Computed values

GFN1-xTB (tight binding) gives Si4Ge3Sn in #6 (+1.5% equibiaxial strain in (100), other strain components zero) an energy relative to the unstrained structure of 5.745 meV per atom and a mean in-plane stress σ_∥ (positive = tensile) of 2.486 GPa.
GFN1-xTB (tight binding) gives Sn3SiGe4 in P-43m (+0.8% biaxial strain in the (001) plane) an energy relative to the unstrained structure of 0.860 meV per atom and a mean in-plane stress σ_∥ (positive = tensile) of 0.628 GPa.
GFN1-xTB (tight binding) predicts that GeSi5 in #44 (+1% strain applied along the [001] axis) has an energy relative to the unstrained structure of 0.604 meV per atom and a σ (uniaxial, tension positive) of 0.874 GPa.
MACE-MPA-0 (machine-learned potential) gives zinc-blende germanium carbide (+2% equibiaxial strain in (001), other strain components zero) an energy relative to the unstrained structure of 12.48 meV per atom and a mean in-plane stress σ_∥ (positive = tensile) of 7.838 GPa.